DFT results

Within r2SCAN+rVV10, the reaction As-As + HF → As-F + H-As of one molecule with one As-As bond in amorphous As2Se3 (at one 2.46 Å bond picked as typical, with the attacked As bonded to 2 Se and 1 As, and the leaving As to 2 Se and 1 As at angles of 88° and 105° to the bond) (remark: this method missed its lab check on reaction energies; a learned potential made the glass) is found to have a reaction energy (from the free gas and the empty glass, negative if favourable) of 0.45 eV. Within PBEsol on HSE06 geometries, the complex formed by Ta substituting for Hf and Ba substituting for Hf in monoclinic hafnium(IV) oxide (charge -2, spin 1/2, about C1 symmetry, nucleus: Ta with 7 O at 1.94 to 2.35 Å, part of the defect and with the most spin) (remark: transition-metal guests' couplings missed their lab check; much of the isotropic part may be the PAW potential's error; the PAW potential made test molecules' isotropic parts too large; the orbital term is left out, and may be large; the isotropic part lacks core polarization) is found to have an isotropic ¹⁸¹Ta hyperfine coupling a of -263 MHz. As on N's site next to interstitial N in wurtzite GaN (space group P63mc) (net spin 0 μB at charge +3 and 1 μB at charge +2) was studied in r2SCAN meta-GGA (remark: it has rearranged away from the named sites; one charge is never the lowest (negative U); one vibration describes it poorly; such barriers missed their lab check, and real ones can be far lower), where its classical capture barrier from the configuration-coordinate curves (hole capture at charge +2) equals 0.20 eV. Within transition-state theory on r2SCAN+rVV10, the reaction O-H* + O-Ge(OH)3* → (O)2Ge(OH)2* + H2O (condensation; following O-H* + GeCl4 → O-GeCl3* + HCl and then O-GeCl3* + H2O → O-GeCl2(OH)* + HCl and then O-GeCl2(OH)* + H2O → O-GeCl(OH)2* + HCl and then O-GeCl(OH)2* + H2O → O-Ge(OH)3* + HCl; the grafted Ge is bonded to one O of the surface) on amorphous SiO2 with 4.1 OH per nm² (1.45 nm² cell) (remark: not checked against measurements; one patch of a glass that a learned potential made) is found to have a log10 of the rate constant of crossing the barrier in s⁻¹ (100 °C) of 4.6, a log10 of the rate constant of crossing the barrier in s⁻¹ (200 °C) of 6.1, a log10 of the rate constant of crossing the barrier in s⁻¹ (300 °C) of 7.1 and a log10 of the rate constant of crossing the barrier in s⁻¹ (400 °C) of 7.8. Within HSE06 ΔSCF on r2SCAN+rVV10 geometries, a Ti atom (in C6H14O2Ti; bonded to 2 O, and to 2 O of the surface) of the adsorbed product of the step O-H* + O-Ti(OiPr)3* → (O)2Ti(OiPr)2* + iPrOH (earlier: Ti(OiPr)4 binds at O-H and loses OiPr as iPrOH) on a-InGaZnO₄ functionalized with OH at 6.9 groups/nm² (surface concentration Γ = 0.86 nm⁻²) (remark: its lab check passed, but had no case like this; one small patch, and a learned potential made the glass; the surface is metastable, as it has a lower form; its calibration, in a metal, may not carry over; the product may have lower forms; less sure for a transition metal in a compound) is found to have a core-level Ti 2p3/2 binding energy (from the vacuum level of the adsorbate-free surface, calibrated to one measured line) of 461.96 eV. Within HSE06 hybrid DFT, interstitial Si in 4H-SiC (space group P63mc) (4H polytype, charge +1, spin 1/2, about C1 symmetry, nucleus: C with 4 Si at 1.87 to 1.90 Å, 6.64 Å from the atom with the most spin) (remark: this charge is never the stable one; probably depends on the cell's size; sensitive to the k-mesh; rough, as it's sensitive to the k-mesh) is found to have an isotropic ¹³C hyperfine coupling a of 29.6 MHz and an axial ¹³C hyperfine coupling b (A∥ = a + 2b) of -0.37 MHz. Within r2SCAN + one-dimensional multiphonon theory with HSE06 coupling, P on O's site in wurtzite ZnO (space group P63mc) (net spin 0 μB at charge +7 and 1 μB at charge +6) (remark: it has rearranged away from the named sites; the same atoms are lower as another defect; an unsure charge correction; one vibration describes it poorly; one charge would lose its carrier to a band; from an extrapolated curve; other routes probably dominate; such values missed their lab check badly, and real capture can be far faster) is found to have a direct multiphonon capture cross-section at 300 K (electron capture at charge +7) of 4e-15 cm². Within ωB97X-D3(BJ), the CrO₂Cl₂ + AlH(CH₃)₂ → CrH(O)₂Cl + Al(CH₃)₂Cl ligand-exchange transition state in the gas phase (elementary reaction 1 of 2 in the spin-singlet route) is found to have a magnitude of the imaginary frequency of 55 cm-1 and a total Hirshfeld charge on the first reactant's atoms of 0.16 e. Within HSE06-D3(BJ) on r2SCAN+rVV10 geometries, one S atom on free-standing monolayer 1H-MoS2 with two S vacancies, one in each face and as close as they can be (at its landing spot on the sheet) is found to have a computed gap between the filled and empty levels at Γ (in a periodic sheet of 79 atoms) of 1.72 eV. Within DD-RSH-CAM, I substituting for As in Al₈SbAs₇ (space group No. 216) (atomically ordered alloy, substitution at the 4b Wyckoff site, 4 neighbouring Al atoms, average site–Al distance 2.48 Å) (remark: a further charge may be stable) is found to have a highest stable charge of 2 e and a lowest stable charge of 0.00 e. Within DFT (PBEsol), the band of the antisymmetric Ru-N stretch of N bonded to two C and two Ru (mixed with the skeletal bend at N bonded to two C and two Ru; one mode per cell) at the reacting site after the step NMe2* → MeN=CH2* + H* (earlier: NMe2 is adsorbed alone) on bare Ru(0001) (1.0 nm² cell) (remark: not checked against measurements; the product may have lower forms) is found to have an infrared intensity (per cell, field normal to the surface) of 0.0 km/mol. Within B3LYP-D4/C-PCM with no outer waters, [Ge(C₂H₃NO₂)(OH)₄]2- (solvent: water) (octahedral, singlet, ligand bound by 1 O on N and 1 carbonyl O; ligand, in any protonation state: acetohydroxamate) is found to have a bond length from Ge to the ligand's O on N of 1.942 Å, a bond length from Ge to the ligand's carbonyl O of 2.006 Å, a shortest bond length from Ge to hydroxide of 1.876 Å and a longest bond length from Ge to hydroxide of 1.923 Å.